Relaxed structures from a DFT study of these cases:
- a 2-atom Ta cluster on monolayer MoTe2
- a single Ta adatom on monolayer MoTe2
- a 3-atom Ta cluster on monolayer MoTe2
- a 4-atom Ta cluster on monolayer MoTe2
- a 5-atom Ta cluster on monolayer MoTe2
- a 6-atom Ta cluster on monolayer MoTe2

They can include metastable forms and reference structures, such as a clean host or a free molecule. Learned potentials proposed many of the starting structures, and made any amorphous part.

A slab (Mo16Ta3Te32, net moment 1 μB), relaxed in rev-vdW-DF2:
51
Lattice="14.1524 0 0 7.0762 12.2564 0 0 0 22.0907" pbc="T T F"
Te 5.304 7.101 1.909
Te 17.646 10.233 1.911
Te 1.782 1.019 2
Te 5.324 1.031 1.967
Te 8.871 1.032 1.996
Te 12.411 1.011 2.014
Te 3.533 4.067 1.953
Te 7.098 4.102 1.998
Te 10.636 4.096 2.015
Te 14.136 4.077 1.968
Te 12.368 7.139 1.971
Te 15.904 7.14 1.965
Te 8.85 7.172 2.002
Te 10.618 10.226 1.998
Te 14.133 10.22 1.953
Te 7.067 10.212 2.069
Mo 19.299 9.098 3.727
Mo 3.573 0.021 3.804
Mo 7.083 0.001 3.78
Mo 14.179 0.066 3.839
Mo 5.309 3.069 3.781
Mo 8.865 3.074 3.809
Mo 12.411 3.06 3.818
Mo 15.908 3.091 3.774
Mo 3.553 6.112 3.75
Mo 14.133 6.114 3.782
Mo 7.054 6.168 3.799
Mo 10.618 6.153 3.817
Mo 8.91 9.171 3.829
Mo 12.397 9.169 3.774
Mo 15.912 9.212 3.752
Mo 17.708 12.216 3.801
Te 6.883 10.097 5.499
Te 8.853 1.013 5.597
Te 1.878 1.085 5.65
Te 5.36 1.051 5.601
Te 3.538 4.103 5.581
Te 7.073 4.098 5.594
Te 10.631 4.096 5.618
Te 14.166 4.099 5.623
Te 5.26 7.117 5.611
Te 15.921 7.149 5.552
Te 12.4 7.154 5.619
Te 14.164 10.206 5.582
Te 17.638 10.187 5.61
Te 10.71 10.272 5.647
Te 12.367 1.01 5.665
Te 8.828 7.144 5.667
Ta 8.675 9.625 7.436
Ta 7.373 11.906 7.424
Ta 8.025 10.781 9.528

A slab (Mo16Ta4Te32, net moment 2 μB), relaxed in r2SCAN+rVV10:
52
Lattice="14.1584 0 0 7.0792 12.2615 0 0 0 22.1" pbc="T T F"
Te 8.851 1.02 1.924
Te 3.531 4.095 1.962
Te 7.077 4.092 1.96
Te 10.627 4.092 1.964
Te 14.163 4.098 1.959
Te 5.302 7.159 1.966
Te 8.853 7.172 1.974
Te 12.394 7.164 1.971
Te 15.924 7.151 1.97
Te 7.082 10.232 2.016
Te 10.619 10.228 2.014
Te 14.142 10.201 1.975
Te 17.708 10.201 1.97
Te 5.254 1.015 2.059
Te 12.449 1.013 2.055
Te 1.778 0.985 2.224
Mo 8.851 3.05 3.75
Mo 14.206 12.252 3.741
Mo 17.655 12.252 3.742
Mo 5.299 3.144 3.782
Mo 12.405 3.139 3.783
Mo 15.918 3.216 3.819
Mo 7.071 6.133 3.754
Mo 10.631 6.132 3.759
Mo 14.152 6.126 3.769
Mo 17.695 6.129 3.765
Mo 5.315 9.178 3.786
Mo 8.848 9.221 3.787
Mo 12.377 9.175 3.793
Mo 15.926 9.19 3.765
Mo 7.023 12.134 3.924
Mo 10.685 12.12 3.924
Te 12.242 1.103 5.548
Te 8.849 7.119 5.537
Te 8.852 1.02 5.558
Te 5.466 1.109 5.551
Te 3.559 4.146 5.618
Te 7.109 4.114 5.559
Te 10.592 4.111 5.561
Te 14.131 4.146 5.626
Te 5.298 7.127 5.564
Te 12.398 7.126 5.573
Te 15.925 7.163 5.557
Te 14.163 10.219 5.558
Te 17.691 10.218 5.556
Te 1.772 1.165 5.66
Te 7.094 10.033 5.733
Te 10.594 10.026 5.748
Ta 10.782 12.22 7.345
Ta 21.069 12.197 7.368
Ta 8.855 10.771 8.149
Ta 1.765 1.11 8.444

A slab (Mo16Ta4Te32, net moment 2 μB), relaxed in r2SCAN+rVV10:
52
Lattice="14.1584 0 0 7.0792 12.2615 0 0 0 22.1" pbc="T T F"
Te 10.619 10.235 1.941
Te 14.177 10.222 1.95
Te 1.764 1.032 1.983
Te 5.315 1.03 1.983
Te 8.85 1.021 1.984
Te 12.393 1.022 1.986
Te 3.539 4.09 1.999
Te 7.075 4.09 1.987
Te 14.164 4.089 1.99
Te 5.315 7.148 1.996
Te 15.923 7.149 1.994
Te 7.063 10.221 1.95
Te 17.699 10.213 2.016
Te 10.619 4.107 2.079
Te 8.877 7.119 2.06
Te 12.36 7.119 2.064
Mo 8.838 9.245 3.733
Mo 12.398 9.248 3.732
Mo 3.537 0.012 3.766
Mo 10.62 0.016 3.79
Mo 8.791 3.037 3.8
Mo 12.445 3.037 3.802
Mo 5.317 3.072 3.789
Mo 15.921 3.069 3.79
Mo 7.045 6.104 3.809
Mo 14.195 6.104 3.808
Mo 17.696 6.14 3.789
Mo 5.337 9.189 3.79
Mo 15.902 9.188 3.789
Mo 7.08 12.246 3.772
Mo 14.161 12.247 3.772
Mo 10.614 6.134 3.903
Te 10.62 10.211 5.527
Te 1.772 1.016 5.574
Te 5.305 1.016 5.57
Te 8.829 0.989 5.588
Te 12.411 0.988 5.592
Te 10.616 3.96 5.574
Te 3.54 4.084 5.578
Te 7.06 4.077 5.614
Te 14.176 4.076 5.614
Te 5.286 7.155 5.598
Te 15.951 7.155 5.6
Te 7.108 10.23 5.581
Te 14.131 10.229 5.581
Te 17.699 10.214 5.566
Te 8.719 7.266 5.684
Te 12.517 7.266 5.68
Ta 10.617 6.14 7.332
Ta 9.269 8.033 8.299
Ta 11.973 8.03 8.296
Ta 10.623 10.081 8.283

A slab (Mo16Ta4Te32, net moment 2 μB), relaxed in r2SCAN+rVV10:
52
Lattice="14.1584 0 0 7.0792 12.2615 0 0 0 22.1" pbc="T T F"
Te 5.361 1.072 1.896
Te 8.835 1.068 1.925
Te 12.343 7.138 1.924
Te 15.964 7.148 1.925
Te 10.606 10.139 1.886
Te 14.154 10.219 1.947
Te 17.721 10.192 1.925
Te 12.364 1.044 2.041
Te 7.088 4.103 2.028
Te 14.128 4.096 2.046
Te 8.842 7.136 2.029
Te 5.308 7.155 2.044
Te 1.809 0.998 2.143
Te 3.486 4.034 2.096
Te 10.652 4.068 2.064
Te 7.103 10.296 2.102
Mo 7.087 0.044 3.716
Mo 14.15 6.272 3.72
Mo 12.352 9.164 3.716
Mo 15.952 9.184 3.72
Mo 10.891 12.087 3.71
Mo 17.573 12.2 3.719
Mo 5.357 3.023 3.813
Mo 8.855 3.048 3.818
Mo 7.082 6.129 3.833
Mo 10.639 6.132 3.819
Mo 17.65 6.147 3.812
Mo 8.926 9.18 3.812
Mo 19.431 9.231 3.812
Mo 14.058 0.091 3.901
Mo 12.397 3.058 3.881
Mo 15.811 3.106 3.901
Te 2.044 0.863 5.453
Te 14.153 10.22 5.47
Te 12.102 0.91 5.621
Te 5.396 0.991 5.596
Te 8.786 0.988 5.571
Te 3.556 4.072 5.636
Te 7.086 4.081 5.616
Te 14.117 4.387 5.615
Te 5.285 7.169 5.593
Te 8.86 7.152 5.614
Te 12.388 7.22 5.573
Te 15.918 7.223 5.574
Te 7.105 10.216 5.631
Te 10.693 10.152 5.606
Te 17.634 10.193 5.574
Te 10.607 4.094 5.653
Ta 14.207 0.498 7.252
Ta 15.521 2.772 7.259
Ta 12.896 2.775 7.409
Ta 14.307 1.957 9.437

A slab (Mo16Ta4Te32, net moment 2 μB), relaxed in PBEsol:
52
Lattice="13.9651 0 0 6.9826 12.0942 0 0 0 21.7983" pbc="T T F"
Te 1.735 1.018 1.918
Te 5.248 1.018 1.918
Te 8.727 1.011 1.93
Te 12.22 1.011 1.93
Te 3.491 4.033 1.939
Te 6.98 4.034 1.922
Te 13.968 4.034 1.922
Te 5.243 7.052 1.931
Te 15.705 7.052 1.931
Te 6.965 10.085 1.886
Te 10.474 10.097 1.876
Te 13.983 10.085 1.885
Te 10.474 4.056 2.023
Te 8.757 7.017 2.002
Te 12.191 7.016 2.002
Te 17.456 10.07 1.967
Mo 3.491 0.017 3.705
Mo 10.474 0.021 3.742
Mo 5.251 3.029 3.736
Mo 15.697 3.029 3.736
Mo 17.456 6.058 3.735
Mo 5.275 9.058 3.741
Mo 8.714 9.12 3.679
Mo 12.234 9.12 3.678
Mo 15.673 9.058 3.741
Mo 6.984 12.076 3.723
Mo 13.964 12.076 3.723
Mo 8.67 3.006 3.753
Mo 12.277 3.006 3.753
Mo 6.944 6.016 3.755
Mo 14.004 6.016 3.755
Mo 10.474 6.051 3.863
Te 1.752 1.002 5.53
Te 5.231 1.002 5.53
Te 8.704 0.977 5.549
Te 12.243 0.977 5.549
Te 10.474 3.904 5.542
Te 3.491 4.028 5.53
Te 10.474 10.075 5.469
Te 17.456 10.071 5.519
Te 6.962 4.023 5.58
Te 13.985 4.023 5.579
Te 5.212 7.054 5.561
Te 15.735 7.054 5.561
Te 8.596 7.162 5.614
Te 12.351 7.162 5.613
Te 7.019 10.086 5.552
Te 13.928 10.086 5.552
Ta 10.474 6.076 7.296
Ta 9.129 8.001 8.208
Ta 11.82 8.001 8.207
Ta 10.475 10.052 8.189

A slab (Mo16Ta4Te32, net moment 2 μB), relaxed in rev-vdW-DF2:
52
Lattice="14.1524 0 0 7.0762 12.2564 0 0 0 22.0907" pbc="T T F"
Te 7.061 10.217 1.933
Te 10.613 10.229 1.924
Te 14.169 10.218 1.932
Te 1.759 1.032 1.962
Te 5.317 1.031 1.963
Te 8.844 1.023 1.969
Te 12.383 1.024 1.969
Te 3.538 4.088 1.983
Te 7.073 4.088 1.966
Te 14.156 4.087 1.966
Te 5.312 7.144 1.975
Te 8.871 7.116 2.049
Te 12.357 7.115 2.048
Te 15.916 7.144 1.975
Te 17.691 10.206 2.004
Te 10.614 4.109 2.065
Mo 8.834 9.241 3.735
Mo 12.396 9.242 3.733
Mo 3.537 0.016 3.758
Mo 10.614 0.019 3.788
Mo 8.787 3.043 3.799
Mo 12.441 3.043 3.8
Mo 5.319 3.07 3.786
Mo 15.91 3.07 3.787
Mo 7.039 6.097 3.805
Mo 14.191 6.097 3.805
Mo 17.69 6.138 3.788
Mo 5.339 9.181 3.789
Mo 15.89 9.181 3.789
Mo 7.076 12.242 3.771
Mo 14.153 12.241 3.772
Mo 10.614 6.134 3.909
Te 10.615 10.213 5.535
Te 1.774 1.016 5.585
Te 5.302 1.016 5.585
Te 8.824 0.99 5.604
Te 12.406 0.99 5.603
Te 10.614 3.958 5.592
Te 3.539 4.081 5.589
Te 7.057 4.076 5.633
Te 14.172 4.076 5.634
Te 5.284 7.15 5.617
Te 15.945 7.15 5.617
Te 7.103 10.225 5.602
Te 14.125 10.223 5.602
Te 17.69 10.208 5.577
Te 8.72 7.256 5.684
Te 12.508 7.257 5.681
Ta 10.615 6.146 7.375
Ta 9.262 8.064 8.318
Ta 11.971 8.064 8.316
Ta 10.617 10.122 8.31

A slab (Mo16Ta4Te32), relaxed in PBEsol:
52
Lattice="13.9651 0 0 6.9826 12.0942 0 0 0 21.7983" pbc="T T F"
Te 5.261 1.055 1.827
Te 8.716 1.053 1.836
Te 12.176 7.041 1.839
Te 15.758 7.047 1.836
Te 10.446 10.033 1.823
Te 17.487 10.043 1.84
Te 13.968 10.076 1.847
Te 12.239 1.017 2.03
Te 3.412 3.985 2.046
Te 6.979 4.04 1.975
Te 10.538 3.993 2.029
Te 13.964 4.01 2.031
Te 5.242 7.052 1.981
Te 8.718 7.055 1.975
Te 6.984 10.171 2.047
Te 1.735 1.016 2.058
Mo 6.984 0.027 3.634
Mo 13.972 6.217 3.643
Mo 12.196 9.057 3.635
Mo 15.734 9.056 3.641
Mo 10.658 11.983 3.633
Mo 17.31 12.009 3.643
Mo 5.24 2.969 3.758
Mo 8.726 2.98 3.756
Mo 6.984 6.046 3.787
Mo 10.508 6.069 3.756
Mo 17.409 6.074 3.759
Mo 8.781 9.096 3.757
Mo 19.158 9.097 3.761
Mo 13.948 0.071 3.904
Mo 12.261 2.997 3.879
Mo 15.64 3.007 3.903
Te 13.965 10.079 5.408
Te 2.041 0.84 5.531
Te 5.308 0.948 5.523
Te 8.663 0.952 5.517
Te 12.236 7.138 5.514
Te 15.692 7.137 5.526
Te 10.561 10.046 5.527
Te 17.375 10.054 5.523
Te 11.935 0.868 5.571
Te 3.518 4.045 5.627
Te 6.982 4.006 5.562
Te 10.448 4.046 5.615
Te 13.941 4.347 5.57
Te 5.214 7.068 5.559
Te 8.75 7.07 5.561
Te 6.987 10.049 5.627
Ta 13.991 0.491 7.295
Ta 15.296 2.759 7.297
Ta 12.711 2.737 7.402
Ta 14.067 1.958 9.473

A slab (Mo16Ta4Te32), relaxed in rev-vdW-DF2:
52
Lattice="14.1524 0 0 7.0762 12.2564 0 0 0 22.0907" pbc="T T F"
Te 5.335 1.066 1.871
Te 8.836 1.063 1.884
Te 12.343 7.137 1.884
Te 15.965 7.142 1.887
Te 10.59 10.168 1.871
Te 14.157 10.211 1.899
Te 17.719 10.179 1.887
Te 7.07 4.094 2.019
Te 5.31 7.148 2.025
Te 8.834 7.151 2.019
Te 1.764 1.024 2.101
Te 12.399 1.029 2.071
Te 3.461 4.039 2.088
Te 10.671 4.053 2.058
Te 14.154 4.067 2.071
Te 7.077 10.304 2.089
Mo 7.079 0.032 3.69
Mo 14.155 6.292 3.695
Mo 12.357 9.174 3.69
Mo 15.949 9.176 3.699
Mo 10.804 12.147 3.683
Mo 17.549 12.172 3.695
Mo 5.309 3.008 3.808
Mo 8.847 3.027 3.803
Mo 7.077 6.128 3.835
Mo 10.647 6.145 3.802
Mo 17.644 6.152 3.81
Mo 8.895 9.218 3.808
Mo 19.415 9.221 3.811
Mo 12.411 3.048 3.916
Mo 14.133 0.069 3.952
Mo 15.854 3.046 3.951
Te 14.152 10.214 5.466
Te 2.056 0.856 5.588
Te 12.114 0.901 5.627
Te 5.379 0.965 5.582
Te 8.785 0.972 5.572
Te 7.075 4.06 5.614
Te 14.123 4.378 5.626
Te 5.284 7.163 5.615
Te 8.867 7.163 5.615
Te 12.396 7.226 5.572
Te 15.903 7.226 5.583
Te 10.699 10.18 5.582
Te 17.615 10.192 5.583
Te 3.564 4.098 5.686
Te 10.586 4.103 5.67
Te 7.079 10.185 5.686
Ta 14.181 0.512 7.389
Ta 15.492 2.782 7.39
Ta 12.905 2.763 7.522
Ta 14.277 1.97 9.583

A slab (Mo16Ta5Te32, net moment 3 μB), relaxed in r2SCAN+rVV10:
53
Lattice="14.1584 0 0 7.0792 12.2615 0 0 0 22.1" pbc="T T F"
Te 7.104 10.222 1.918
Te 1.781 1.033 1.991
Te 5.309 1.028 1.975
Te 8.847 1.026 1.959
Te 12.396 1.036 1.979
Te 7.082 4.076 1.981
Te 10.617 4.078 1.99
Te 14.151 4.099 1.976
Te 12.406 7.14 1.991
Te 8.855 7.151 1.959
Te 10.62 10.21 1.986
Te 14.169 10.207 2.03
Te 17.677 10.229 1.993
Te 3.531 4.127 2.084
Te 5.256 7.097 2.07
Te 15.948 7.143 2.063
Mo 5.357 9.238 3.711
Mo 7.085 0.049 3.776
Mo 10.611 0.046 3.772
Mo 5.35 3.039 3.799
Mo 8.841 3.045 3.779
Mo 12.404 3.077 3.787
Mo 15.862 3.067 3.794
Mo 7.144 6.101 3.777
Mo 10.612 6.132 3.77
Mo 14.159 6.096 3.802
Mo 8.827 9.19 3.766
Mo 12.353 9.17 3.791
Mo 15.955 9.175 3.832
Mo 7.081 12.238 3.756
Mo 10.636 12.256 3.783
Mo 17.625 6.14 3.927
Te 14.114 10.26 5.521
Te 1.751 0.996 5.561
Te 5.316 1.006 5.599
Te 8.86 1.014 5.612
Te 12.402 1.023 5.569
Te 3.533 3.95 5.617
Te 7.099 4.082 5.592
Te 10.612 4.082 5.564
Te 14.145 4.085 5.629
Te 12.358 7.125 5.581
Te 5.445 7.238 5.595
Te 8.874 7.154 5.582
Te 7.067 10.228 5.568
Te 10.585 10.208 5.575
Te 17.792 10.264 5.559
Te 15.784 7.255 5.825
Ta 3.571 6.115 7.287
Ta 15.97 10.417 7.739
Ta 18.409 10.115 8.25
Ta 5.118 7.822 8.281
Ta 16.64 8.119 8.561

A slab (Mo16Ta5Te32, net moment 1 μB), relaxed in r2SCAN+rVV10:
53
Lattice="14.1584 0 0 7.0792 12.2615 0 0 0 22.1" pbc="T T F"
Te 5.307 7.172 1.948
Te 1.761 1.014 1.974
Te 5.311 0.969 2.005
Te 12.378 1.024 1.995
Te 3.559 4.071 2.018
Te 7.088 4.095 1.964
Te 10.625 4.081 1.97
Te 14.158 4.084 2.011
Te 8.861 7.16 1.983
Te 12.398 7.153 1.988
Te 15.926 7.15 1.951
Te 7.08 10.223 1.979
Te 10.621 10.23 1.998
Te 17.709 10.232 1.978
Te 8.793 0.986 2.098
Te 14.174 10.261 2.104
Mo 3.497 0.017 3.8
Mo 14.157 0.002 3.782
Mo 1.754 3.014 3.785
Mo 5.378 3 3.765
Mo 8.86 3.101 3.777
Mo 12.369 3.063 3.796
Mo 10.63 6.114 3.775
Mo 7.053 6.163 3.752
Mo 14.182 6.15 3.792
Mo 17.697 6.194 3.756
Mo 16.016 9.139 3.788
Mo 5.311 9.2 3.77
Mo 8.847 9.209 3.781
Mo 12.347 9.168 3.803
Mo 17.734 12.232 3.806
Mo 6.987 0.052 3.913
Te 3.586 4.119 5.503
Te 7.088 4.11 5.523
Te 1.722 1.014 5.613
Te 12.409 1.02 5.593
Te 10.615 4.106 5.592
Te 14.163 4.084 5.573
Te 12.379 7.124 5.589
Te 15.957 7.122 5.613
Te 5.315 7.165 5.581
Te 8.839 7.151 5.554
Te 14.19 10.084 5.556
Te 7.074 10.212 5.57
Te 10.599 10.22 5.594
Te 17.73 10.203 5.602
Te 5.118 1.114 5.739
Te 8.956 1.1 5.72
Ta 14.101 12.246 7.252
Ta 4.489 4.023 8.164
Ta 6.867 4.071 8.277
Ta 8.157 1.907 8.366
Ta 5.553 1.724 8.536

A slab (Mo16Ta5Te32, net moment 1 μB), relaxed in r2SCAN+rVV10:
53
Lattice="14.1584 0 0 7.0792 12.2615 0 0 0 22.1" pbc="T T F"
Te 14.167 4.026 1.905
Te 12.32 7.153 1.927
Te 7.131 10.253 1.935
Te 1.805 1.037 2.042
Te 8.813 1.019 1.975
Te 12.414 1.011 1.962
Te 3.545 4.084 2
Te 7.045 4.069 1.999
Te 10.591 4.069 1.991
Te 5.265 7.186 2.05
Te 8.813 7.163 1.964
Te 10.632 10.226 2.003
Te 17.735 10.267 1.955
Te 5.34 1.012 2.051
Te 15.876 7.173 2.1
Te 14.222 10.152 2.136
Mo 12.426 3.051 3.743
Mo 13.956 5.989 3.724
Mo 7.126 0.019 3.848
Mo 10.606 0.061 3.755
Mo 8.815 3.034 3.79
Mo 5.293 3.081 3.837
Mo 15.916 3.121 3.808
Mo 3.509 6.049 3.826
Mo 7.103 6.103 3.775
Mo 10.583 6.149 3.755
Mo 12.314 9.111 3.81
Mo 8.837 9.207 3.781
Mo 19.534 9.351 3.761
Mo 7.092 12.239 3.788
Mo 10.653 12.248 3.826
Mo 16.157 9.268 3.872
Te 15.721 7.031 5.449
Te 10.619 4.079 5.524
Te 5.335 7.221 5.492
Te 1.772 1.034 5.574
Te 5.33 1.018 5.625
Te 8.879 1.034 5.627
Te 12.403 1.065 5.554
Te 14.105 4.045 5.609
Te 7.088 4.093 5.606
Te 8.839 7.148 5.571
Te 12.314 7.097 5.597
Te 7.139 10.232 5.618
Te 10.605 10.198 5.609
Te 14.161 10.152 5.594
Te 3.526 4.075 5.684
Te 17.915 10.428 5.69
Ta 16.207 8.97 7.305
Ta 17.521 6.602 7.543
Ta 4.969 8.447 8.02
Ta 17.768 10.569 8.48
Ta 17.179 8.212 9.64

A slab (Mo16Ta5Te32, net moment 1 μB), relaxed in r2SCAN+rVV10:
53
Lattice="14.1584 0 0 7.0792 12.2615 0 0 0 22.1" pbc="T T F"
Te 5.293 0.918 1.924
Te 15.854 7.175 1.934
Te 17.68 10.233 1.942
Te 8.845 1.009 1.96
Te 12.418 1.025 1.999
Te 3.556 4.052 1.979
Te 7.127 4.102 1.964
Te 10.675 4.101 1.973
Te 14.191 4.077 2.028
Te 5.346 7.199 1.998
Te 12.338 7.152 2.006
Te 14.137 10.187 2.006
Te 7.124 10.259 2.008
Te 1.782 1.06 2.075
Te 8.806 7.139 2.101
Te 10.576 10.203 2.063
Mo 5.408 2.933 3.69
Mo 8.925 3.067 3.735
Mo 17.649 6.191 3.678
Mo 3.57 0.005 3.837
Mo 14.149 0.009 3.828
Mo 12.399 3.053 3.795
Mo 7.024 6.073 3.847
Mo 10.619 6.091 3.829
Mo 14.121 6.142 3.783
Mo 12.366 9.175 3.821
Mo 15.948 9.193 3.774
Mo 19.466 9.315 3.758
Mo 14.139 12.252 3.769
Mo 17.696 12.256 3.755
Mo 15.948 3.111 3.852
Mo 8.8 9.204 3.877
Te 3.789 4.177 5.424
Te 8.864 1.009 5.538
Te 5.126 7.314 5.534
Te 5.339 0.999 5.611
Te 12.362 1.022 5.596
Te 7.122 3.908 5.57
Te 10.628 4.053 5.608
Te 12.37 7.148 5.615
Te 15.916 7.114 5.56
Te 7.041 10.247 5.645
Te 10.619 10.213 5.633
Te 14.173 10.211 5.572
Te 17.674 10.263 5.583
Te 1.784 1.03 5.663
Te 14.113 4.151 5.687
Te 8.809 7.11 5.689
Ta 6.666 5.95 7.287
Ta 2.129 3.443 7.36
Ta 4.593 4.365 8.07
Ta 16.461 5.816 8.085
Ta 4.526 6.949 8.217

A slab (Mo16Ta5Te32, net moment 3 μB), relaxed in r2SCAN+rVV10:
53
Lattice="14.1584 0 0 7.0792 12.2615 0 0 0 22.1" pbc="T T F"
Te 12.405 7.081 1.945
Te 7.019 10.257 1.934
Te 1.715 1.046 1.951
Te 5.325 1.011 2.018
Te 8.871 1.027 1.989
Te 12.403 1.011 2.036
Te 3.51 4.093 1.996
Te 7.08 4.093 1.973
Te 10.629 4.061 1.987
Te 14.161 4.089 2.012
Te 5.293 7.179 1.994
Te 8.885 7.156 2.03
Te 15.92 7.156 2.005
Te 14.201 10.239 1.968
Te 17.687 10.213 2.01
Te 10.62 10.217 2.1
Mo 3.437 0.21 3.799
Mo 15.911 3.049 3.802
Mo 5.298 3.1 3.765
Mo 8.853 3.065 3.789
Mo 12.39 3.071 3.806
Mo 7.049 6.13 3.764
Mo 10.697 6.065 3.805
Mo 14.159 6.133 3.807
Mo 17.689 6.139 3.795
Mo 12.602 9.034 3.767
Mo 8.598 9.209 3.794
Mo 15.921 9.19 3.806
Mo 19.473 9.225 3.798
Mo 7.118 12.23 3.818
Mo 14.231 12.258 3.805
Mo 17.688 12.253 3.805
Te 10.646 10.197 5.207
Te 8.883 1.044 5.607
Te 12.388 1.018 5.579
Te 5.404 1.097 5.575
Te 10.618 4.045 5.609
Te 3.535 4.096 5.581
Te 7.065 4.105 5.565
Te 14.165 4.093 5.597
Te 8.85 7.052 5.558
Te 15.936 7.147 5.602
Te 5.305 7.158 5.579
Te 14.198 10.24 5.648
Te 17.688 10.207 5.596
Te 1.698 1.057 5.73
Te 12.401 7.085 5.669
Te 7.002 10.262 5.738
Ta 9.226 9.222 7.344
Ta 10.802 11.921 7.332
Ta 11.985 9.428 7.46
Ta 8.463 11.486 8.241
Ta 10.478 10.306 9.34

A slab (Mo16Ta5Te32, net moment 1 μB), relaxed in PBEsol:
53
Lattice="13.9651 0 0 6.9826 12.0942 0 0 0 21.7983" pbc="T T F"
Te 5.219 0.911 1.85
Te 8.717 1.008 1.907
Te 12.251 1.022 1.919
Te 7.022 4.045 1.895
Te 10.525 4.046 1.904
Te 12.179 7.048 1.942
Te 5.27 7.108 1.95
Te 15.652 7.077 1.876
Te 13.947 10.043 1.949
Te 7.027 10.12 1.922
Te 17.428 10.101 1.855
Te 1.76 1.045 1.981
Te 3.52 4.019 1.961
Te 14.014 4.029 1.984
Te 10.433 10.06 1.996
Te 8.656 7.014 2.086
Mo 5.367 2.878 3.652
Mo 8.794 3.048 3.692
Mo 12.219 3.014 3.739
Mo 13.946 6.081 3.744
Mo 17.413 6.152 3.665
Mo 15.754 9.066 3.716
Mo 19.185 9.219 3.684
Mo 13.93 12.088 3.713
Mo 17.465 12.084 3.685
Mo 3.512 0.018 3.771
Mo 13.964 0.012 3.754
Mo 1.776 3.022 3.808
Mo 6.858 5.931 3.824
Mo 10.502 5.987 3.781
Mo 12.196 9.035 3.766
Mo 8.667 9.099 3.813
Te 3.738 4.12 5.355
Te 8.748 0.986 5.48
Te 12.197 1.006 5.538
Te 5.054 7.285 5.545
Te 13.986 10.07 5.516
Te 17.434 10.139 5.544
Te 1.751 0.983 5.618
Te 5.255 0.976 5.579
Te 7.028 3.8 5.576
Te 10.486 3.992 5.58
Te 13.94 4.08 5.609
Te 8.676 6.998 5.59
Te 15.709 7.029 5.566
Te 12.207 7.051 5.586
Te 6.934 10.117 5.589
Te 10.472 10.076 5.575
Ta 6.546 5.847 7.23
Ta 2.141 3.339 7.342
Ta 4.567 4.259 8.038
Ta 16.192 5.669 8.064
Ta 4.431 6.821 8.181

A slab (Mo16Ta5Te32, net moment 1 μB), relaxed in rev-vdW-DF2:
53
Lattice="14.1524 0 0 7.0762 12.2564 0 0 0 22.0907" pbc="T T F"
Te 5.289 0.929 1.898
Te 8.836 1.02 1.948
Te 7.116 4.095 1.942
Te 10.664 4.102 1.947
Te 15.867 7.171 1.926
Te 17.666 10.236 1.902
Te 12.416 1.034 1.965
Te 1.784 1.053 2.021
Te 3.572 4.079 1.998
Te 14.198 4.086 2.021
Te 12.342 7.142 1.99
Te 5.335 7.201 1.996
Te 10.575 10.193 2.04
Te 14.131 10.179 1.991
Te 7.121 10.256 1.966
Te 8.773 7.109 2.128
Mo 5.43 2.926 3.704
Mo 8.915 3.085 3.74
Mo 17.651 6.227 3.724
Mo 19.45 9.338 3.733
Mo 17.698 12.249 3.737
Mo 3.555 0.016 3.821
Mo 14.157 0.011 3.806
Mo 1.8 3.064 3.846
Mo 12.384 3.059 3.785
Mo 10.637 6.067 3.832
Mo 14.133 6.153 3.795
Mo 12.36 9.16 3.818
Mo 15.957 9.193 3.766
Mo 14.12 12.247 3.762
Mo 6.949 6.013 3.872
Mo 8.785 9.22 3.863
Te 3.774 4.168 5.426
Te 8.865 1 5.538
Te 5.326 0.987 5.628
Te 12.364 1.021 5.591
Te 7.121 3.856 5.628
Te 10.629 4.046 5.636
Te 12.368 7.143 5.643
Te 15.911 7.125 5.616
Te 5.125 7.38 5.614
Te 10.61 10.211 5.634
Te 14.17 10.207 5.578
Te 7.032 10.253 5.648
Te 17.67 10.275 5.596
Te 1.779 1.013 5.677
Te 14.139 4.125 5.657
Te 8.786 7.092 5.651
Ta 6.618 5.915 7.311
Ta 2.196 3.449 7.475
Ta 4.631 4.346 8.166
Ta 16.43 5.782 8.176
Ta 4.513 6.916 8.286

A slab (Mo16Ta5Te32, net moment 2.4 μB), relaxed in PBEsol:
53
Lattice="13.9651 0 0 6.9826 12.0942 0 0 0 21.7983" pbc="T T F"
Te 1.729 1.013 1.916
Te 5.262 1.023 1.915
Te 12.24 0.996 1.945
Te 3.468 4.042 1.918
Te 6.98 4.033 1.901
Te 8.727 7.024 1.912
Te 12.215 7.025 1.879
Te 5.217 7.07 1.918
Te 6.972 10.091 1.914
Te 13.989 10.098 1.879
Te 8.738 0.995 1.956
Te 10.489 4.03 1.958
Te 13.977 4.041 1.953
Te 15.69 7.066 1.951
Te 17.454 10.063 1.952
Te 10.469 10.08 2.05
Mo 3.496 0.183 3.747
Mo 1.759 3.013 3.744
Mo 8.707 3.034 3.736
Mo 5.226 3.053 3.711
Mo 3.491 6.047 3.737
Mo 6.953 6.042 3.711
Mo 10.495 6.073 3.749
Mo 8.57 8.972 3.746
Mo 12.397 8.968 3.71
Mo 5.255 9.067 3.744
Mo 15.667 9.091 3.75
Mo 13.957 12.065 3.749
Mo 12.248 3.011 3.751
Mo 13.925 6.074 3.75
Mo 7.009 12.078 3.761
Mo 17.481 12.077 3.751
Te 10.499 10.062 5.231
Te 8.749 1.01 5.532
Te 6.961 4.044 5.534
Te 10.481 4.014 5.53
Te 13.982 4.047 5.546
Te 5.228 7.05 5.549
Te 15.707 7.057 5.545
Te 17.452 10.056 5.545
Te 12.231 1.001 5.565
Te 5.335 1.108 5.572
Te 3.492 4.042 5.55
Te 8.69 6.921 5.574
Te 12.207 7.029 5.633
Te 13.982 10.103 5.633
Te 1.688 1.031 5.664
Te 6.936 10.117 5.663
Ta 9.046 9.103 7.32
Ta 10.609 11.805 7.314
Ta 11.815 9.306 7.476
Ta 8.277 11.353 8.211
Ta 10.303 10.181 9.325
